Calculated properties

With DFT (r2SCAN), we obtain for the S-Be pair (S_O–Be_Ga) in beta-gallium(III) oxide (charge -1, on the Ga site with 4 O at 1.84 to 1.87 Å and the O site with 3 Ga at 1.84 to 1.94 Å, atom: Be with 3 O at 1.62 to 1.68 Å and 1 S at 2.13 Å, part of the defect) a ground-state Bader charge of Be of 1.73 e. Calculations on a superlattice of alternating (110) layers of rock-salt MgO and ZnO (2 and 1 cation planes in turn, stress-free, space group Immm, pseudocubic axes a ≤ b) with DFT-LDA (remark: the same calculation in r2SCAN+rVV10 missed its lab check) yield a soft-mode wavenumber along a of 164 cm-1, a soft-mode wavenumber along b of 164 cm-1, a soft-mode wavenumber along c of 234 cm-1, a relative weight of the soft mode in the phonon part of the permittivity (E ∥ a) of 0.16, a Δε_soft/ε_ion along b of 0.16 and a Δε_soft/ε_ion along c of 0.23. With HSE06 on r²SCAN geometries, we obtain for the recoil ejection of HfCl3 from the surface of (-111) facet of monoclinic HfO2, bare before replacement of O by 2 Cl at 5.3 nm⁻² (HfCl3 launched as a whole along the outward normal, its Hf having 3 bonds to surface Cl and lying 1.59 Å below the outermost atom, 1.31 nm² surface cell, T = 0 K) (remark: not checked against measurements) an unrelaxed removal energy of neutral HfCl3 (all atoms fixed) of 6.36 eV. With r²SCAN+rVV10, we obtain for a loss peak (mostly the O-H stretch of hydrogen-bonded OH bonded to Si; the higher in wavenumber of 2 such) in the infrared difference spectrum (after less before, reacting groups only, field normal to the surface, 20 cm-1 line width) of the step Hf-O-H* + TiCl4 → Hf-O-TiCl3* + HCl (earlier: HfCl4 binds at O-H and loses Cl as HCl, then H2O replaces the grafted group's Cl with OH, releasing HCl (three times)) on hydroxylated α-cristobalite SiO2(101) (single silanols, 4.9 OH/nm²) (cell area 1.6 nm²) (remark: such values missed their lab check in r2SCAN+rVV10; the product may have lower forms) a harm. freq. of 3359 cm-1. With DFT (PBEsol), we obtain for a 4-atom Al cluster on the bare RuAl(110) surface (most stable three-dimensional or standing geometry) a closest Al···Al contact within the cluster of 2.56 Å, a nearest-neighbor distance to a surface Ru atom of 2.39 Å, a sum of the Bader charges of the cluster atoms of 2.56 e, a sum of the Hirshfeld spin moments of the cluster atoms of 0.0 μ_B and an adhesion energy from a single-point free-cluster reference at the supported geometry (positive if bound) of 10.38 eV. Calculations on AlH3(N(CH3)3) adsorbed on Al/Sc-terminated Al3Sc(111) precovered with 2.5 acac per nm² (2.03 nm² cell, acac: acetylacetonate) with RPBE//rev-vdW-DF2 (remark: the same calculation in rev-vdW-DF2 missed its lab check on clean surfaces; it may split as it lands; an adsorbed state may be short-lived; the clean surface's cell may differ in width) yield an adsorption energy relative to that on the clean surface (positive = destabilized) of 1.27 eV. With DFT (r2SCAN), we obtain for the vacancy-Fe pair (V_Ga–Fe_Ga) in wurtzite gallium(III) nitride [P6_3mc] (net magnetization 6 μB (q = -2), 5 μB (q = -3), metastable geometry for q = -3) (remark: the spin is unsure; this method missed its lab check) a (2-/3-) defect level above the top of the valence band of 1.73 eV and a (2-/3-) defect level below the bottom of the conduction band of 0.64 eV. With RPBE//rev-vdW-DF2, we obtain for the reaction SiH3CH3* → CH3* + SiH3* on Si-terminated PtSi(011) (axes b < a < c) precovered with 5.1 F per nm² (surface cell area 1.58 nm²) (remark: the surface itself rearranges; the layer rearranges into a higher form than its reference, and a lower one may exist) a reverse barrier referenced to the products adsorbed separately of 2.15 eV.